Simulation summary

Formula & Symmetry & Method & Result \\
\hline
RbTl2NpCl6 & R3 & HSE06 & theoretical band gap 3.66 eV \\
Sr$_{2}$YPt$_{9}$ & R$\bar{3}$m & r²SCAN & main component V$_{zz}$ of the EFG tensor at Sr -0.52 ×10²¹ V/m²; (V$_{xx}$ − V$_{yy}$)/V$_{zz}$ at the Sr site 0.00; Sr quadrupolar coupling constant C$_{Q}$ (absolute value) 3.84 MHz; highest NQR transition frequency for Sr 0.639 MHz; main component V$_{zz}$ of the EFG tensor at Y 10.5 ×10²¹ V/m²; (V$_{xx}$ − V$_{yy}$)/V$_{zz}$ at the Y site 0.00 \\